| compound | symmetry | system | measured | theory | remark | result |
|---|---|---|---|---|---|---|
| CBrN | Pmmn | - | - | r²SCAN+D3(BJ) | - | cell volume per atom 21.6 Å3/atom |
| Ga5 Ru6 Sn1 | Cmmm | - | - | PET-OMat-S (machine-learned potential) | - | Voigt–Reuss–Hill shear modulus 76.49 GPa; isotropic Young's modulus in the Voigt–Reuss–Hill (VRH) scheme 202.5 GPa; ν$_{H}$ 0.324; aggregate compressional wave velocity V$_{P}$ 5.339 km s⁻¹; transverse sound velocity v$_{t}$ of the polycrystalline aggregate 2.726 km s⁻¹; θ$_{D}$ from elastic constants 373.4 K |
| Co3 Ga2 Ni3 | Pmmm | - | - | MACE-MPA-0 (machine-learned potential) | without LO-TO splitting | highest phonon wavenumber at q = 0 (without LO–TO splitting) 239 1/cm |
| Cs2Rb2AgAuP2 | C2 | +2.4% shear strain between [010] and [100] | - | TASK | - | CBM effective mass 0.51 m_e |
| Na1 Pb2 Rb1 Sb2 | P3m1 | - | - | DFT-PBEsol | - | lowest zone-centre optic mode frequency (negative when imaginary) 28.04 1/cm |
| Ba1 O7 Ti2 Zr1 | C2 | - | - | DFT (LDA) | - | CBM effective mass 2.08 m_e |
| Al7P2As3Sb2 | R3m | - | - | DFT-r2SCAN | - | theoretical VBM–CBM gap 0.59 eV |
| La1 N2 O1 Ta1 | Fmmm | -3% strain applied along the [100] axis | - | DFT-r2SCAN | doubtful | CBM effective mass 0.25 m_e |
| C8 Hf3 Sc5 | R$\bar{3}$m | - | - | DFT-r2SCAN | - | D$_{calc}$ 7.017 g/cm3; average distance from each atom to its closest neighbor 2.314 angstrom; unit-cell edge length a 6.591 angstrom; length of lattice vector c 16.16 angstrom; mean distance between the carbon site and the 6 closest atoms 2.331 angstrom |
| Ba3 Mn1 O6 Sb2 | P$\bar{3}$m1 | 6 GPa | - | DFT-r2SCAN | - | relative volume variation -6.441 % |
| Fe2 Se6 Sr1 | P$\bar{3}$1m | 1.5 GPa | - | vdW-DF2 | doubtful: the cells may differ in a second way, such as a distortion that only some of them made, so their differences needn't come from the stated change | mean density of states in a window of roughly ±0.2 eV centred on E$_{F}$ 0.689 states/eV per atom; spin polarisation near the Fermi level -50.70 %; maximum spin magnetic moment on a single atom 1.035 μ_B |
| spinel CoCr$_{2}$O$_{4}$ | - | - | formation enthalpy = -342.1 kcal/mol (298 K) | DFT-PBEsol | not the ground state | formation energy per atom -1.61 eV per atom |